First-principles data

1. Nb2Se (space group #129): r²SCAN solar absorptance of a flat surface 45 %, visible light transmission (VLT) at 200 nm film thickness 0.0 %, reflectance (633 nm) 53 %, plasmonic quality factor −ε1/ε2 at 633 nm 0.00, reflectance contrast between polarisations at 633 nm 6 points